DFT results

Ag4Ca5Pd (P4/mmm, tetragonal), (101)-oriented surface, film 3.5 angstroms in thickness by HSE -> calculated band gap 0.00 eV
InO4Ta (C2/m, monoclinic), (001)-oriented surface, film 19.9 angstroms in thickness by SevenNet-l3i5 (machine-learned potential) -> surface energy 1.00 J/m²
Hf6NiTe2 (P31m, trigonal), Br-on-Te substitution (BrTe), 1-in-6 replacement by AM05 -> density of states within about 0.4 eV of the Fermi level 0.700 states/eV per atom
Sn2Te3 (Pnma) by r²SCAN+rVV10 -> energy of formation -0.18 eV per atom
N7Sc4Y3 (I4mm, tetragonal), Zr-on-Sc substitution (ZrSc) (site 1 of 4), doped with 5% zirconium by vdW-DF3-opt1 -> calculated gap between filled and empty levels 0.000 eV
Al4Pt3Rh (Im-3m, cubic) by r²SCAN -> energy of formation -1.03 eV per atom
NbSnS3Se (Ima2) by HSE -> calculated band gap 0.00 eV
In2OSc6 (Fm-3m, cubic), (111)-oriented surface, film 15.4 angstroms in thickness by LDA -> work function 4.04 eV